Within r²SCAN, Ca3Gd4O9 [R3] is found to have a C15 of 3.8 GPa.